crystal	system	theory	remark	lower bound for the base-10 logarithm of the ratio of uptake rates on H-passivated Si versus SiOCH at 250 °C	lower bound for the base-10 logarithm of the ratio of uptake rates on H-passivated Si versus SiOCH at 400 °C	lower bound for the base-10 logarithm of the ratio of uptake rates on H-passivated Si versus SiOCH at 550 °C	upper bound on log10 of the ratio of the uptake rate on H-terminated Si to that on SiOCH at 250 °C	upper bound on log10 of the ratio of the uptake rate on H-terminated Si to that on SiOCH at 400 °C	upper bound on log10 of the ratio of the uptake rate on H-terminated Si to that on SiOCH at 550 °C
Si(100)-(2×1), with one H on each dimer atom versus methylated amorphous SiO2 (a model of SiOCH), with 2.8 Si-CH3 and 1.4 OH per nm²	initial uptake of Si2Cl6 with no inhibitor, precursor at 10 Pa	transition-state theory on optB88-vdW//r²SCAN+rVV10 (no better than guessing on published processes)	r2SCAN+rVV10 missed its lab check on sticking probabilities; first steps on ideal surfaces, not a film's selectivity; one patch of a glass that a learned potential made; the limits are for a further step that takes 1 s or no time; the slab may have a lower form; this approach missed its lab check on selectivity	-8.2	-6.1	-4.7	-4.9	-3.5	-2.6